First-principles data

Task: estimate the r2SCAN result for As2Au4Sc [P4_2/mnm] (keeping the ScCu4As2 lattice).
Answer: DOS near EF (about ±0.4 eV) 0.274 states/eV per atom

Q: What does HISS give for MnIr3 [I4/mmm] (spins up-up-down)?
A: The DOS near EF (about ±0.4 eV) is 0.450 states/eV per atom, the DOS spin polarization near EF is 6.96 % and the maximum local spin moment is 4.164 Bohr magnetons.

Task: estimate the LDA result for BiCa4N2SbZn2 [P4/mmm] (P4/mmm ordering, 100% unlike pairs).
Answer: DOS near EF (about ±0.4 eV) 0.129 states/eV per atom

Task: estimate the MGGAC result for Cu2Ga2HfZr [P-6m2] (P-6m2 ordering, 75% unlike pairs).
Answer: DOS near EF (about ±0.4 eV) 0.474 states/eV per atom

Q: What does rev-vdW-DF2 give for Mn3MoTe8 [R-3m]?
A: The DOS near EF (about ±0.4 eV) is 0.674 states/eV per atom, the DOS spin polarization near EF is -6.76 % and the maximum local spin moment is 2.905 Bohr magnetons.

Task: estimate the LDA result for GeMnSe4 [P2/m] (magnetic ordering: ferromagnetic).
Answer: DOS near EF (about ±0.4 eV) 0.491 states/eV per atom, DOS spin polarization near EF -11.52 % and maximum local spin moment 2.560 Bohr magnetons

Q: What does r2SCAN give for Co4CuMnSn2 [P4/mmm] ((001) biaxial strain, ε = -0.75%) (remark: doubtful: it relaxed to a cell whose proportions differ from the given one's by over 8%)?
A: The DOS near EF (about ±0.4 eV) is 0.633 states/eV per atom, the DOS spin polarization near EF is -31.64 %, the maximum local spin moment is 3.512 Bohr magnetons, the strain energy is 0.733 meV per atom and the mean biaxial stress (tension positive) is -1.129 GPa.

Q: What does r2SCAN give for Co3CuZr8 [C222]?
A: The DOS near EF (about ±0.4 eV) is 1.139 states/eV per atom.

Task: estimate the AM05 result for Hf4Zr4Mo3WIr4 [P-43m] (-1.5% biaxial strain in the (001) plane).
Answer: DOS near EF (about ±0.4 eV) 0.776 states/eV per atom

Q: What does TASK give for Al2Ti [I4_1/amd] ((100) biaxial strain, ε = -2.4%)?
A: The DOS near EF (about ±0.4 eV) is 0.370 states/eV per atom.

Task: estimate the PBEsol result for NaTe [P63/mmc] (at 0.5 GPa).
Answer: DOS near EF (about ±0.4 eV) 0.404 states/eV per atom, Hill shear modulus 10.01 GPa, isotropic Young's modulus in the Voigt–Reuss–Hill (VRH) scheme 26.70 GPa and Poisson's ratio (Hill) 0.334

Task: estimate the OFR2 result for Al5S6 [C2/m] (keeping the Sc5S6 lattice).
Answer: DOS near EF (about ±0.4 eV) 0.232 states/eV per atom

Task: estimate the OFR2 result for Fe11Si [Cmmm] (magnetic ordering: ferromagnetic).
Answer: DOS near EF (about ±0.4 eV) 0.811 states/eV per atom, DOS spin polarization near EF 11.05 % and maximum local spin moment 2.377 Bohr magnetons

Q: What does r2SCAN give for BaMg2LaFe [Imma] (Imma order)?
A: The DOS near EF (about ±0.4 eV) is 0.706 states/eV per atom and the total-energy difference E − E(ordered P4/mmm) is 54.38 meV per atom.

Q: What does r2SCAN give for Ta4V2Ge5 [Ibam]?
A: The DOS near EF (about ±0.4 eV) is 0.543 states/eV per atom.

Q: What does TASK give for MoS3 (molybdenum trisulphide) [P-42_1m]?
A: The DOS near EF (about ±0.4 eV) is 0.493 states/eV per atom.

Q: What does PBEsol give for CuNi5Sb2 [R-3m] (R-3m ordering, 50% unlike pairs)?
A: The DOS near EF (about ±0.4 eV) is 0.836 states/eV per atom and the relative energy taking the R-3m atomic ordering with 100% unlike-species pairs as zero is 110.8 meV per atom.

Q: What does r2SCAN give for TaMn2In [P4/mmm] (spins alternating (001) planes)?
A: The DOS near EF (about ±0.4 eV) is 0.755 states/eV per atom, the DOS spin polarization near EF is 12.51 %, the maximum local spin moment is 3.505 Bohr magnetons and the energy relative to the FM-initialized state is 210.9 meV per Mn atom.

Q: What does mBEEF give for C24H12Cl4N4O2S8 [P-1] (under an applied pressure of 2 GPa)?
A: The DOS near EF (about ±0.4 eV) is 0.073 states/eV per atom.

Q: What does PBEsol give for Ti6C3N2 [C2/m]?
A: The DOS near EF (about ±0.4 eV) is 0.351 states/eV per atom.

Q: What does LDA give for La2Ni17 [R-3m]?
A: The DOS near EF (about ±0.4 eV) is 1.554 states/eV per atom, the DOS spin polarization near EF is -34.25 % and the maximum local spin moment is 0.436 Bohr magnetons.

Task: estimate the rev-vdW-DF2 result for Pt2Re2Se5Te3 [P3m1].
Answer: DOS near EF (about ±0.4 eV) 0.662 states/eV per atom and DOS spin polarization near EF 3.71 %

Q: What does optB88-vdW give for HfP4Zr3 [P3m1]?
A: The DOS near EF (about ±0.4 eV) is 0.316 states/eV per atom.

Q: What does r2SCAN give for C26H12Br4GaS14 [P2_1/m] ((001) biaxial strain, ε = +1.6%)?
A: The DOS near EF (about ±0.4 eV) is 0.059 states/eV per atom.

Task: estimate the r2SCAN result for FePbSn [Ima2] (ferromagnetic (001) planes stacked antiferromagnetically).
Answer: DOS near EF (about ±0.4 eV) 0.456 states/eV per atom, maximum local spin moment 2.776 Bohr magnetons and E − EFM (reference started ferromagnetic) 12.65 meV per Fe atom

Task: estimate the BEEF-vdW result for PSnTe3 [P-1].
Answer: DOS near EF (about ±0.4 eV) 0.390 states/eV per atom

Task: estimate the HSE06 result for La8Y2Sb2SeS3 [C2/m].
Answer: DOS near EF (about ±0.4 eV) 0.738 states/eV per atom

Task: estimate the HSE06 result for MnAl12 [Im-3] (at 20 GPa).
Answer: DOS near EF (about ±0.4 eV) 0.156 states/eV per atom

Task: estimate the HSE03 result for Al4Ir4Mn2NiPtTi4 [I-42m] (keeping the Hf4Mn2Ir4NiPtAl4 lattice).
Answer: DOS near EF (about ±0.4 eV) 0.251 states/eV per atom

Q: What does MS-B86bl give for Fe6NiPt [I4/mmm]?
A: The DOS near EF (about ±0.4 eV) is 0.977 states/eV per atom, the DOS spin polarization near EF is -58.53 % and the maximum local spin moment is 2.726 Bohr magnetons.

Q: What does PBEsol give for Nb2O8TiV [Cmmm]?
A: The DOS near EF (about ±0.4 eV) is 0.457 states/eV per atom, the DOS spin polarization near EF is 55.17 % and the maximum local spin moment is 1.430 Bohr magnetons.

Q: What does LDA give for O7Si2Ti2 [C2/m] ([010] axis strained uniaxially by +0.75%)?
A: The DOS near EF (about ±0.4 eV) is 0.577 states/eV per atom, the DOS spin polarization near EF is 42.12 % and the maximum local spin moment is 0.604 Bohr magnetons.